DFT results

rutile TiO2 with 1 Dy for Ti and 1 Ta for Ti in 8 formula units, lowest arrangement found, stress-free, space group Cm, the ideal rutile cell's axes a ≤ b; r2SCAN+rVV10 (remark: not checked against measurements); unit cell parameter a 4.690 Å; lattice constant b 4.690 Å; unit-cell edge length c 3.037 Å; unit-cell volume per formula unit (V/Z) 33.38 Å^3; max. cell-angle deviation from 90° 1.8 deg
rock-salt-structured MgO with Mg-site Ca substitution (1 in 16 f.u.), stress-free, space group Im-3m, pseudocubic axes a ≤ b ≤ c; LDA (remark: not checked against measurements); unit cell parameter a 4.204 Å; lattice constant b 4.204 Å; unit-cell edge length c 4.204 Å; unit-cell volume per formula unit (V/Z) 18.58 Å^3